Computed values

| crystal | system | functional | remark | only stable charge state within the gap of amorphous InGaZnO4 [e] |
|---|---|---|---|---|
| Al on Ga's site with added H near the interface of amorphous SiO2 on amorphous InGaZnO4 (model 2) | 2.3 Å into the amorphous InGaZnO4 from interface 1 | HSE06 | one site in one model; shallow levels aren't counted | 1 |
| Zn-on-Al substitutional defect near the amorphous Al2O3/amorphous InGaZnO4 heterointerface | a-Al2O3 side, 1.6 Å from interface 1, site with 4 O nearest neighbors | HISS | one site in one model; shallow levels aren't counted | -1 |